DFT results

According to CCSD(T)//ωB97X-D3(BJ), cleavage of the ZrCl–Br bond in gas-phase ZrClBr (remark: not checked against measurements; a ground state's spin is unsure) has a bond dissociation energy at 0 K of 4.78 eV. At the B2GP-PLYP-D3(BJ)//ωB97X-D3(BJ) level, the gas-phase dissociation AlH(NEtMe2) → Al(NEtMe2) + H (remark: not checked against measurements) shows a bond dissociation energy at 0 K of 3.03 eV. According to PBE0-D3(BJ)//ωB97X-D3(BJ), the gas-phase dissociation RuCpCl → RuCp + Cl (remark: not checked against measurements) has a bond dissociation energy at 0 K of 4.89 eV. According to CCSD(T)//ωB97X-D3(BJ), homolytic cleavage of the Li–F bond in gaseous LiF (remark: not checked against measurements) has a bond dissociation energy at 0 K of 5.90 eV. According to PBE0-D3(BJ)//ωB97X-D3(BJ), cleavage of the FeCl(CO)4–Cl bond in gas-phase FeCl2(CO)4 (remark: not checked against measurements; the double hybrid and the other functionals disagree) has a bond dissociation energy at 0 K of 2.40 eV. At the B2GP-PLYP-D3(BJ)//ωB97X-D3(BJ) level, cleavage of the (CF3)2COH–H bond in gas-phase (CF3)2CHOH (parent molecule: hexafluoroisopropanol) (remark: not checked against measurements) shows a bond dissociation energy at 0 K of 3.99 eV. According to PBE0-D3(BJ)//ωB97X-D3(BJ), homolytic cleavage of the Sn–O bond in gaseous SnO (remark: not checked against measurements; an atom's spin-orbit lowering may be too small) has a bond dissociation energy at 0 K of 5.14 eV. At the ωB97M-V//ωB97X-D3(BJ) level, homolytic cleavage of the O–Cl bond in gaseous ClO (remark: not checked against measurements) shows a bond dissociation energy at 0 K of 2.78 eV. According to ωB97M-V//ωB97X-D3(BJ), the dissociation of gaseous Fe(C4H6)(CO)3 into Fe(C4H6)(CO)2 and CO (ligand: butadiene) (remark: not checked against measurements; the double hybrid and the other functionals disagree; a ground state's spin is unsure) has a bond dissociation energy at 0 K of 1.51 eV. According to r2SCAN-D4//ωB97X-D3(BJ), cleavage of the SnH(PH3)–H bond in gas-phase SnH2(PH3) (remark: not checked against measurements) has a bond dissociation energy at 0 K of 2.58 eV. According to PBE0-D3(BJ)//ωB97X-D3(BJ), the gas-phase dissociation CrO2HEt → Cr(O)HEt + O (remark: not checked against measurements; the double hybrid and the other functionals disagree) has a bond dissociation energy at 0 K of 4.85 eV. According to PBE0-D3(BJ)//ωB97X-D3(BJ), the gas-phase dissociation PbMe4 → PbMe3 + CH3 (remark: not checked against measurements) has a bond dissociation energy at 0 K of 2.37 eV. According to ωB97M-V//ωB97X-D3(BJ), the dissociation of gaseous Si(SiCl3)Cl into SiCl and SiCl3 (remark: not checked against measurements) has a bond dissociation energy at 0 K of 2.61 eV. According to B2GP-PLYP-D3(BJ)//ωB97X-D3(BJ), the gas-phase dissociation AlH(NMe2) → Al(NMe2) + H (remark: not checked against measurements) has a bond dissociation energy at 0 K of 1.74 eV. At the r2SCAN-D4//ωB97X-D3(BJ) level, the gas-phase dissociation WOCl4(OMe2) → WOCl4 + Me2O (remark: not checked against measurements) shows a bond dissociation energy at 0 K of 0.66 eV. At the PBE0-D3(BJ)//ωB97X-D3(BJ) level, the gas-phase dissociation HfCp2(OH) → HfCp2 + OH (remark: not checked against measurements; a ground state's spin is unsure) shows a bond dissociation energy at 0 K of 5.34 eV.